Calculated properties

free film of body-centred tetragonal (P42/mnm) ZnO, adsorbate-free, bulk and surface energy contributions only by one-shot HSE06 on r2SCAN+rVV10 orbitals and geometries (remark: the same calculation in r2SCAN+rVV10 missed its lab check) => thickness below which it is more stable than the wurtzite (P63mc) phase (at that phase's density) 2.0 nm